Computed values

NiPtS2Cl2 (P2/m), (001) surface by r2SCAN+rVV10 → E_vac − E_VBM 6.30 eV
dolomite-type SrSn(BO3)2 (R-3, #148) by DFT (r2SCAN) → net magnetic moment μ 0.00 Bohr magnetons per atom
Zr2CoNiGeSb (R3m, #160), gap: G0W0, wavelength: 365, period: 100, width: 30, height: 150 by r2SCAN with the gap of G0W0 from r2SCAN, with independent particles → Re(ñ) of the film at 365 nm 3.93, extinction coefficient κ of the film at a wavelength of 365 nm 3.02
Lu2O2(O2) (P21/c, #14) by hybrid DFT (HSE06) → calculated minimum direct band gap 6.11 eV
Al4As2S3 (Pna21, #33) by r2SCAN+rVV10 → ρ_calc 2.92 g/cm³, E_hull (compound itself excluded from the hull) 32 meV/atom, crystal binding energy relative to isolated atoms 4.31 eV atom⁻¹
Th2Ti2O7 (Fd-3m, #227) by r2SCAN+U → shear modulus μ 80 GPa, E 211 GPa
Ti3Ru3P2S (P-6, #174), spin-orbit: if heavy by isotropic Eliashberg theory in r2SCAN → superconducting Tc within the isotropic approximation to Eliashberg theory 3.6 K
molybdite (molybdenum trioxide) by r2SCAN+D4 → net magnetic moment μ 0.00 Bohr magnetons per atom
Na3In2Hf4N8F (P3m1, #156) by Boltzmann equation in the hybrid HSE06 → wave-like tunneling fraction of κL at 300 K from the Boltzmann transport equation with HSE06 4.27 %, κL,max/κL,min (HSE06, 300 K) 7.3, HSE06 lattice thermal conductivity along the least conductive direction at 300 K 1.87 W/m-K, mean fractional phonon linewidth ⟨Γ/ω⟩ at T = 300 K from HSE06 2.0 %, average lattice thermal conductivity at 300 K from the Boltzmann transport equation (HSE06) 9.71 W/m-K
PtSnO4 (Pnma, #62) by DFT (r2SCAN) → heat of formation -1.18 eV atom⁻¹
Zr3GeO8 (I-42m) by G0W0 from r2SCAN, with spin-orbit coupling where it matters, at 300 K → hole DOS effective mass (G0W0) 3.64 m_0
PoS2 (R-3m, #166), (0001) facet by r2SCAN+D4 → specific surface energy 0.12 J/m^2
La2Ge (I4/mmm, #139) by DFT (r2SCAN) → net magnetic moment μ 0.15 Bohr magnetons per atom
Nb3W (P4/mmm, #123), (216) facet by DFT (r2SCAN) → specific surface energy 2.82 J/m^2
Be4Si3P2Se3 (P-4m2), temperature: 300, grain: 20 by DFT (r2SCAN) → maximum directional lattice thermal conductivity at 300 K from the Boltzmann transport equation with r2SCAN 66.11 W/m-K, Tr(κL)/3 of the isotopically pure material at 300 K (BTE, r2SCAN functional) 70.38 W/m-K, 4ph scattering rate Γ_4ph normalised by the total rate for heat-carrying modes at 300 K (BTE with r2SCAN force constants) 5.2 %, thermal-conductivity-weighted median phonon mean free path at 300 K from r2SCAN BTE calculations 135.3 nm, BTE-calculated LTC along the a axis at 300 K using r2SCAN 66.11 W/m-K, κL along b at 300 K (r2SCAN, phonon BTE) 66.11 W/m-K
trirutile zinc antimonate, temperature: 300 by Boltzmann equation in PET-MAD, on a structure that the potential relaxed and DFT didn't → mean phonon thermal conductivity κph at 300 K from the Peierls-Boltzmann equation with a learned interatomic potential 17.97 W/m-K, κph at 300 K along the most thermally conductive direction, from the BTE using a machine learning potential (MLP) 18.02 W/m-K, lowest principal lattice thermal conductivity (LTC) at 300 K from a phonon BTE calculation with a machine learning potential (MLP) 17.86 W/m-K, κL,max/κL,min at 300 K (MLIP, BTE) 1.01, average isotopically pure lattice thermal conductivity at 300 K (BTE, machine-learning potential) 18.32 W/m-K, mean relative phonon linewidth at 300 K (BTE, machine-learning potential) 1.08 %